Calculated properties

PBE run on orthorhombic ordered Mg0.25Zn0.75O(010) surface (Amm2, #38), 11.9 Å thick finished: surface energy = 2.55 J/m²
PBE run on tetragonal ordered Rb0.5K0.5Cl(110) surface (P4/mmm, #123), 19.7 Å thick finished: surface energy = 0.10 J/m²
LDA run on β-AlNi(110) surface, 6.1 Å thick (remark: doubtful: it includes the strain energy of another functional's geometry) finished: surface energy = 2.02 J/m²
LDA run on orthorhombic ordered InBr0.5I0.5(010) surface (Amm2, #38), 4.6 Å thick finished: surface energy = 0.20 J/m²
LDA run on Al5GaN6 (P31m), (10-10) surface, 4.7 Å film (remark: doubtful: it includes the strain energy of another functional's geometry) finished: surface energy = 2.82 J/m²
PBEsol run on hexagonal thallium indium gallium carbide Tl3InGa2C3(10-10) surface (P-62m, #189), 5.3 Å thick finished: surface energy = 1.13 J/m²
PET-OMat-S (machine-learned potential) run on fluorite-type CuAl2(110) surface, 4.1 Å thick finished: surface energy = 1.22 J/m²
PBE run on monoclinic intermetallic VMoPt4(100) surface (C2/m, #12), 8.4 Å thick finished: surface energy = 2.23 J/m²
r2SCAN run on TlSe-type InTlS2(100) surface (I4/mcm, #140), 3.9 Å thick finished: surface energy = 0.24 J/m²
revPBE run on TiNi2AuZn2 (P4mm), (110) surface, 6.3 Å film finished: surface energy = 1.58 J/m²
PET-OMat-S (machine-learned potential) run on orthorhombic ruthenium zinc boride RuZnB4(110) surface (Pmm2, #25), 4.9 Å thick finished: surface energy = 0.49 J/m²
r2SCAN+D3(BJ) run on layered hexagonal AlN(11-20) surface, 8.3 Å thick finished: surface energy = 2.52 J/m²
EAM (force field) run on rhombohedral intermetallic CoAl3(11-20) surface (R-3m, #166), 8.4 Å thick finished: surface energy = 1.82 J/m²
PBEsol run on trigonal intermetallic AgCu2(10-10) surface (P-3m1, #164), 11.7 Å thick finished: surface energy = 1.28 J/m²
PBE run on CdZnTe2 (I-42d), (110) surface, 8.9 Å film finished: surface energy = 0.24 J/m²
PBE run on rhombohedral Ti4C3N(11-20) surface (R-3m, #166), 4.5 Å thick (remark: doubtful: it includes the strain energy of another functional's geometry) finished: surface energy = 3.61 J/m²
PET-MAD-S 1.6 (machine-learned potential) run on hcp Al(0001) surface (P63/mmc, #194), 7.0 Å thick finished: surface energy = 0.89 J/m²; vs lab value: Al (Fm-3m): mean surface energy = 1.08 J/m² (polycrystal)
PBEsol run on monoclinic cobalt nickel silicide CoNiSi4(001) surface (C2/m, #12), 6.4 Å thick finished: surface energy = 2.01 J/m²
LDA run on rhombohedral ordered Sc0.75Al0.25N(11-20) surface (R-3m, #166), 7.8 Å thick (remark: doubtful: it includes the strain energy of another functional's geometry) finished: surface energy = 3.09 J/m²
PBEsol run on tetragonal titanium niobium nitride Ti3NbN4(110) surface (P4/mmm, #123), 6.5 Å thick (remark: doubtful: it includes the strain energy of another functional's geometry) finished: surface energy = 1.60 J/m²
PBE run on orthorhombic scandium vanadium silicide ScVSi4(110) surface (F222, #22), 4.1 Å thick (remark: doubtful: it includes the strain energy of another functional's geometry) finished: surface energy = 1.23 J/m²
MACE-MPA-0 (machine-learned potential) run on cubic intermetallic LuGa3(111) surface (Pm-3m, #221), 9.6 Å thick finished: surface energy = 0.89 J/m²
WC run on rhombohedral GaBSb2(11-20) surface (R3m, #160), 6.0 Å thick (remark: doubtful: it includes the strain energy of another functional's geometry) finished: surface energy = 0.53 J/m²
PBE run on orthorhombic ZnGeN2 (Pna21), (010) surface, 9.6 Å film (remark: doubtful: it includes the strain energy of another functional's geometry) finished: surface energy = 1.60 J/m²